DFT results

Q: What does DFT-LDA give for Au substituting for Pt in MgLaPtGe2 (space group I-4m2) (1 in 5)?
A: The density of states within about 0.4 eV of the Fermi level is 0.262 states/eV per atom.

Q: What does HSE give for the (11-20) surface plane of BaRhCu2 (space group R-3m) (4.3 Å film)?
A: The density of states within about 0.2 eV of the Fermi level is 0.444 states/eV per atom.

Task: estimate the MACE-MPA-0+D3(BJ) (machine-learned potential) result for Sr2ZnO2I2 (space group I4/mmm).
Answer: volume 23 Å³ per atom

Q: What does GGA-PBEsol give for Br on the S site (next to 1 Pb, 3 Rb and 2 Th) in Rb2ThPbS4 (space group P2/m) (12.5% Br) (remark: doubtful)?
A: The net spin moment of the cell is 0.250 μB and the largest spin moment on one atom is 0.040 μB.

Q: What does SevenNet-0 (machine-learned potential) give for the (010) surface plane of Sc3AsTe3 (space group P21/m) (9.9 Å film)?
A: The surface energy is 0.6 J/m².

Q: What does r²SCAN give for Fe6Ga2Al (space group C2/m)?
A: The density of states within about 0.2 eV of the Fermi level is 0.348 states/eV per atom, the spin polarisation near the Fermi level is -16.75 % and the largest spin moment on one atom is 2.726 μB.

Task: estimate the PET-OMat-S (machine-learned potential) result for PtGaAl4 (space group I41/amd).
Answer: bulk modulus 89 GPa

Q: What does rVV10 give for TaTe2 (space group P-6m2)?
A: The density of states within about 0.4 eV of the Fermi level is 0.752 states/eV per atom.

Task: estimate the r²SCAN result for a (11-20) thin film of Ga4BP4Sb (about 8 Å thick (on the ordered crystal's own axes), with N for the outermost P).
Answer: ionization potential 4.8 eV

Task: estimate the r²SCAN result for the (010) surface plane of SrPtCuAl5 (space group Imm2) (7.3 Å film).
Answer: work function 3.9 eV

Q: What does r²SCAN give for N on the C site in 211 MAX phase Ti2AlC (1 in 8)?
A: The substitution energy is -2.0 eV.

Task: estimate the HSE result for As on the P site (site 5 of 6) in Ga3Al5P8 (space group Amm2) (1 in 16).
Answer: calculated widest gap near the Fermi level 2.168 eV and calculated gap between filled and empty levels 2.168 eV

Q: What does GGA-PBEsol give for neutral In on the Bi site in Bi2InSe4I (space group C2/m) (24-atom cell, from the pure elements)?
A: The defect formation energy is 0.3 eV.

Q: What does r²SCAN give for the (10-10) surface plane of Nb2V3Al (space group P63/mmc) (8.4 Å film)?
A: The mean distance to the nearest neighbour is 2.512 Å, the distance between the film's outermost nuclei is 7.320 Å and the shortest distance between two atoms is 1.872 Å.

Task: estimate the OFR2 result for Ba3RuO5 (space group Immm).
Answer: net moment 0.1 μB per atom

Task: estimate the DFT-LDA result for In substituting for Zn (site 5 of 5) in Mg2Zn5S6Se (space group R3m) (1 in 15) (remark: doubtful: the moment doesn't fit the electron count, so bands are partly filled on this k-mesh).
Answer: net spin moment of the cell 0.875 μB and largest spin moment on one atom 0.367 μB

Q: What does rev-vdW-DF2 give for an isolated sheet of TiOCl (space group Pmmn) (1 layer)?
A: The density of states within about 0.2 eV of the Fermi level is 0.535 states/eV per atom.

Q: What does r²SCAN give for Zr10In3Bi3 (space group P-62m)?
A: The lattice constant a is 8.600 Å and the lattice constant c is 5.830 Å.

Q: What does GGA-PBEsol give for the (111) surface of L12 TaRh3 (space group Pm-3m) (13.3 Å film)?
A: The surface energy is 2.8 J/m².

Q: What does GGA-PBEsol give for neutral Ge on the Si site (site 2 of 6) in Si8CGe7 (space group Cm) (32-atom cell, from the pure elements)?
A: The defect formation energy is 0.1 eV.

Q: What does SevenNet-l3i5 (machine-learned potential) give for Pb3SSe2 (space group C2/c) (remark: without LO-TO splitting)?
A: The top optical phonon is 171 cm⁻¹.

Task: estimate the PET-MAD-S 1.6 (machine-learned potential) result for the (10-11) surface of ZnIr2Sn2 (space group P-3m1) (12.4 Å film).
Answer: surface energy 1.2 J/m²

Task: estimate the DFT-LDA result for the (010) surface plane of Cd2ZnS2Te (space group Cm) (6.2 Å film) (remark: doubtful: it includes the strain energy of another functional's geometry).
Answer: surface energy 0.4 J/m²

Q: What does GGA-PBEsol give for a (001) film of CsBH4 (about 14 Å thick (on the ordered crystal's own axes), with F for the outermost H)?
A: The height between the outermost atoms is 12.27 Å and the distance from a replaced site to the nearest atom of the rest of the film is 1.424 Å.